First-principles data

GdNb2O6 [P-1] by DFT (r2SCAN) => elastic constant (C11) 187 GPa, elastic constant (C12) 93.0 GPa, elastic constant (C13) 102 GPa, elastic constant (C22) 179 GPa, elastic constant (C23) 70.8 GPa, elastic constant (C33) 235 GPa
Sc₂FeRu₄RhB₂ [P4/mbm] by DFT (r2SCAN) => calculated band gap 0.00 eV